DFT results

* wurtzite Al0.67Sc0.33N with Si on 2.08% of the cation sites and C on 2.08% of the anion sites, stress-free, one quasi-random Al31Sc16SiCN47 cell: r2SCAN+rVV10 (remark: this method missed its lab check) high-frequency relative permittivity ε∞ perpendicular to c 5.04, optical dielectric constant along the c-axis 5.30